Calculated properties

| crystal | space group | system | method | remark | result |
|---|---|---|---|---|---|
| tetragonal CaTiO3 | I4/mcm | -3% uniaxial strain along [110], other dimensions held | PET-OMAD-S (machine-learned potential) | - | energy relative to the unstrained structure 10.50 meV per atom; tension-positive uniaxial stress -10.60 GPa |
| YLuSi2O7 | C2 | +2% uniaxial strain along [001] | MACE-MPA-0+D3(BJ) (machine-learned potential) | - | energy relative to the unstrained structure 2.074 meV per atom; tension-positive uniaxial stress 2.631 GPa |
| phenacite-type Ge3N4 | - | +0.5% biaxial strain parallel to (0001) | PBEsol | - | energy relative to the unstrained structure 0.819 meV per atom; direction-averaged in-plane stress σip (positive for tension) 2.018 GPa |
| ScNbO4 | Cmmm | -0.75% uniaxial strain along [100] | MACE-MPA-0 (machine-learned potential) | - | energy relative to the unstrained structure 0.844 meV per atom; tension-positive uniaxial stress -2.925 GPa |
| Y2GeSnO7 | Cm | -1.5% biaxial strain in the (010) plane | LAK | doubtful: it includes the strain energy of another functional's geometry | energy relative to the unstrained structure 3.980 meV per atom |
| monoclinic Mo2ZrO8 | C2/c, monoclinic | uniaxial strain ∥ [100]: -1% | SevenNet-0 (machine-learned potential) | - | energy relative to the unstrained structure 0.329 meV per atom; tension-positive uniaxial stress -0.736 GPa |
| AlGa | R-3m, rhombohedral | +3% biaxial strain parallel to (10-10), zero out-of-plane strain | LDA | doubtful | energy relative to the unstrained structure 12.87 meV per atom |
| Cr3Zr4N7 | C2/m, monoclinic | uniaxial strain ∥ [100]: -1% | MACE-MPA-0 (machine-learned potential) | - | energy relative to the unstrained structure 1.069 meV per atom; tension-positive uniaxial stress -3.209 GPa |
| AlGaPAs | Pmm2, orthorhombic | +0.5% biaxial strain parallel to (001) | LDA | - | energy relative to the unstrained structure 0.417 meV per atom; direction-averaged in-plane stress σip (positive for tension) 0.619 GPa |
| MoW2Si6 | C222, orthorhombic | +3% biaxial strain parallel to (001), zero out-of-plane strain | PBE | - | energy relative to the unstrained structure 33.60 meV per atom; direction-averaged in-plane stress σip (positive for tension) 12.30 GPa |
| TlInAsBr | Fmmm | -1% biaxial strain in the (100) plane | rVV10 | doubtful: it includes the strain energy of another functional's geometry | energy relative to the unstrained structure 5.647 meV per atom |
| Ge7Si | P3m1 | +0.5% biaxial strain in the (0001) plane | GFN1-xTB (tight binding) | - | energy relative to the unstrained structure 0.529 meV per atom; direction-averaged in-plane stress σip (positive for tension) 0.702 GPa |
| gamma-TiH | P42/mmc, tetragonal | -2.4% biaxial strain parallel to (001) | r2SCAN | doubtful | energy relative to the unstrained structure 7.645 meV per atom |
| MgNb3 | Pm-3n | +2% biaxial strain in the (001) plane, other dimensions held | PET-OMat-S (machine-learned potential) | - | energy relative to the unstrained structure 11.37 meV per atom; direction-averaged in-plane stress σip (positive for tension) 4.569 GPa |
| Sb2S3 | R-3m, rhombohedral | -1.2% biaxial strain parallel to (0001) | PET-OMat-S+D3(BJ) (machine-learned potential) | - | energy relative to the unstrained structure 1.902 meV per atom; direction-averaged in-plane stress σip (positive for tension) -1.054 GPa |
| ZnCs3Cl5 | I4/mcm, tetragonal | uniaxial strain ∥ [110]: -3% | MACE-MPA-0+D3(BJ) (machine-learned potential) | - | energy relative to the unstrained structure 1.558 meV per atom; tension-positive uniaxial stress -0.495 GPa |